Simulation summary

Compound, Symmetry, System, Method, Remark, Magnetic moment per atom [μB per atom]
(010)-oriented F4MnZn surface, #14, 7.2 Å thick, r2SCAN, not the ground state, 0.83
SnMoO4, I41md, "(110) surface, 4.7 Å film", N12, not the ground state, 0.00